Crystal & Case & Theory & Widest C–Rh–Si angle [°] \\
\hline
gaseous Rh(SiH3)(CO)4⁺ & doublet, cation of: tetracarbonyl(silyl)rhodium & ωB97X-D3(BJ) & 172 \\